Simulation summary

Within PBE+D3(BJ), ordered GaTe<sub>0.5</sub>Se<sub>0.5</sub> in R3m, No. 160 is found to have a mean distance to the nearest neighbour of 2.512 Å, a lattice constant a of 3.936 Å, a lattice constant c of 24.16 Å and a mean distance from the Ga site to its 4 nearest neighbours of 2.548 Å.
CuBiVO<sub>4</sub> in P4<sub>3</sub>22, No. 95 was studied in PBE+U, where its lattice constant a equals 6.660 Å and its lattice constant c equals 9.657 Å.